SnPbSi2O8 (Pm); MACE-MPA-0 (machine-learned potential); lowest ω_opt(Γ) (< 0 if imaginary): 98.39 cm^-1
ScY2AlN4 (Cmmm); vdW-DF-cx; formation energy from the elements: -1.83 eV per atom
Pt2GeSi (Pm), at 4 GPa; DFT-PBEsol; lattice parameter a: 5.647 Å; b-axis lattice constant: 3.608 Å; unit-cell edge length c: 11.95 Å; density ρ: 13.39 g/cm3; mean nearest-neighbour distance: 2.441 Å; minimum first-shell coordination distance d_min of Pt: 2.395 Å
ZrHf2S6, sheet; r2SCAN+rVV10; E_vac − E_VBM: 6.66 eV
PtIn2 (I4/mcm); DFT (LDA); formation energy from the elements: -0.43 eV per atom
B1 cerium nitride; DFT-PBE (remark: doubtful); mean density of states in a window of roughly ±0.2 eV centred on EF: 1.496 states/eV per atom
YScAl2O6 (P2_1/c); LAK (remark: doubtful: it includes the strain energy of another functional's geometry); formation energy from the elements: -3.42 eV per atom
SnPtS2Te2 (Cm); PET-MAD-S 1.6 (machine-learned potential) (remark: without LO-TO splitting); highest phonon wavenumber at q = 0 (without LO–TO splitting): 307 cm^-1
HfPtSe2Te2 (Pm), -4.5% biaxial strain in the (100) plane; PBE+D3(BJ); atomic volume: 23.4 Å³/atom
ScInN2 (R-3m), +3% uniaxial strain along [1-100]; DFT-PBE; hole effective mass mh* harmonically averaged over directions: 0.423 mₑ; E_strain: 9.269 meV atom⁻¹; uniaxial stress (+ tensile, − compressive): 7.973 GPa
LiNiO2 (lithium nickel oxide) (P4/mmm); DFT-PBEsol (remark: doubtful); energy per atom referenced to the R-3m atomic arrangement: 146.6 meV atom⁻¹
WMoO6 (P4cc), +0.75% uniaxial strain along [001]; SevenNet-0 (machine-learned potential); atomic volume: 14.4 Å³/atom